Computed values

SiF₃I(ads) → SiF₂I(ads) + F(ads) on Si-terminated Mo₃Si(110) by r2SCAN+rVV10//rev-vdW-DF2 (remark: the same calculation in rev-vdW-DF2 missed its lab check; DFT didn't follow the whole path) → reaction barrier measured from the adsorbed reactant 0.86 eV, apparent activation barrier, referenced to the gas-phase reactant 0.33 eV
Al at the Σ11 (113)[1-10] symmetric tilt grain boundary in fcc Cu, 1.18 solute atoms per nm² by PBEsol (remark: the same calculation in r2SCAN missed its lab check) → ΔE_seg of the lowest-energy segregation site vs. the most stable bulk Cu site (negative = favourable) -0.12 eV
anatase TiO₂ co-doped with 1 Al and 1 Ta on Ti sites per 8 formula units, stress-free P4̄2m cell, most stable atomic arrangement found, axes from the ideal anatase unit cell (a ≤ b) by PBEsol (remark: the same calculation in r2SCAN+rVV10 missed its lab check) → a-axis soft-mode frequency 212 cm-1, soft-mode frequency (E ∥ b) 212 cm-1, soft-mode wavenumber along c 347 cm-1, soft-mode fraction of the ionic dielectric constant along a 0.36, ratio of the soft-mode dielectric strength to the ionic permittivity along b 0.36, soft-mode fraction of the ionic dielectric tensor component ε_ion,cc 0.86
eighth intermediate in the aqueous cleavage of the Si-N bond of Si(NH2)2F-NHSiH3 (a cluster model of silicon nitride) by water (helped by H2SO4), 3 further explicit waters, etchant at 1 mol/L, its parts already together, associative path; at this point: adduct by B3LYP-D4/C-PCM → r(Si–N_leaving) 1.955 angstrom
gaseous SnH(OH)3⁺, doublet, cation of: hydridotrihydroxotin by ωB97X-D3(BJ) → θ_max(O–Sn–O) 106 deg
β-Si₃N₄(0001) with 6.0 NH₂/nm² and 6.0 NH/nm², band of the antisymmetric deformation of CH3 bonded to C (mixed with the umbrella of CH3 bonded to O; antisymmetric deformation of CH3 bonded to O; 5 modes per cell) at the reacting site after the step N-H* + Hf(MeCp)2Me(OMe) → N-Hf(MeCp)2(OMe)* + CH4, 1.5 nm² surface cell by r2SCAN+rVV10 (remark: such values missed their lab check in r2SCAN+rVV10; the product may have lower forms) → lowest harmonic normal-mode frequency within the band 1462 cm-1, harmonic frequency ω of the band's highest-frequency mode 1495 cm-1, ν̃_harm (E ⊥ surface) 1489 cm-1, harmonic frequency for in-plane polarization 1471 cm-1
gas-phase dissociative electron attachment e⁻ + InMeF → InMe⁻ + F by ωB97M-V//ωB97X-D3(BJ) (remark: not checked against measurements) → 0 K thermochemical threshold energy 3.54 eV
bare Pt(111), MoO2Cl2 adsorbed on a full inhibitor layer of 3-hexyne (bound by hexyne → C6H9* + ½ H2; 3.0 per nm²), 1.67 nm² cell, gas at 10 Pa by transition-state theory on r2SCAN+rVV10 (remark: not checked against measurements; with estimated vibrations) → common logarithm of the fraction of sites occupied by the intact molecule at equilibrium at 400 °C, disregarding reactions -7.9
AlN(10-10), with one NH2 on each top Al and one H on each top N, band of the symmetric N-H stretch of hydrogen-bonded NH2 bonded to Al (one mode per cell) at the reacting site after the step N-H* + Hf(NMe2)4 → N-Hf(NMe2)3* + HNMe2, 0.9 nm² cell by r2SCAN+rVV10 (remark: the product may have lower forms) → d_avg of the bonds involved in the stretching mode 1.016 angstrom, hydrogen-to-nitrogen distance in the hydrogen bond 2.19 angstrom
ordered Ga₀.₁₂₅Al₀.₈₇₅N (Cm, monoclinic), Zn_{Ga}, chemically ordered alloy by DD-RSH-CAM → closest zinc–nitrogen distance, charge state +1 1.91 angstrom, off-center displacement of Zn (charge state +1) 0.14 angstrom, closest zinc–nitrogen distance, charge state 0 1.96 angstrom, off-center displacement of Zn (charge state 0) 0.18 angstrom, closest zinc–nitrogen distance, charge state -1 2.02 angstrom, off-center displacement of Zn (charge state -1) 0.01 angstrom
amorphous indium zinc oxide with an atomic In:Zn ratio of 1:3, Zn atom (bonded to 4 O; 2.40 Å from the defect) at an O vacancy (charge 0; the missing O was bonded to 1 In and 3 Zn; nearest metals Zn at 1.7 Å, In at 1.9 Å, Zn at 2.1 Å, Zn at 2.4 Å and Zn at 3.2 Å) by HSE06 on r2SCAN geometries (remark: such values missed their lab check; a learned potential made the glass; it may ionize in a larger cell; the sign means little, as η is near 1) → C_Q (e²qQ/h) of ⁶⁷Zn -27.3 MHz
ferroelectric LiTaO3 (R3c), Ru on Ta's site by DD-RSH-CAM → free-to-bound emission linewidth at 300 K (hole capture in charge state -1) 0.71 eV
bare molybdenum(110), reaction [C4H9S]* + MoCl5 → Cl* + [C4H9S]MoCl4* at a full inhibitor layer of butanethiol (bound by BuSH → C4H9S* + ½ H2; 5.9 per nm²), surface cell area 1.54 nm² by r2SCAN+rVV10 (remark: not checked against measurements) → reaction energy from the separated reactants to the adsorbed products -0.98 eV, reaction energy from the separated reactants to the separated products 1.04 eV
pair of neutral Ne and Ag atoms in vacuum, for the lowest-energy unrestricted determinant found by scalar-relativistic r2SCAN → net number of unpaired spins at a separation of 0.2 Å 3, net number of unpaired spins at a separation of 0.25 Å 3, net number of unpaired spins at a separation of 0.3 Å 3, net number of unpaired spins at a separation of 0.35 Å 3, net number of unpaired spins at a separation of 0.4 Å 1, net number of unpaired spins at a separation of 0.45 Å 1
glassy In₂O₃, O atom (bonded to 4 In; 3.25 Å from the defect) at an O vacancy (charge 0; the missing O was bonded to 3 In; nearest metals In at 1.8 Å, In at 1.8 Å, In at 2.5 Å, In at 3.4 Å and In at 3.7 Å) by LAK on r2SCAN geometries (remark: such values missed their lab check; a learned potential made the glass) → C_Q(¹⁷O) -2.29 MHz
bare wurtzite ZnO(10-10), ligand transfer O* + TiF4 → O-TiF3* + F*, which hands F to a top Zn atom (originally bonded to 3 O), 1.34 nm² cell by RPBE//r2SCAN+rVV10 (remark: not checked against measurements; the ligand ends on another atom) → energy change from the separated reactants to the product -0.96 eV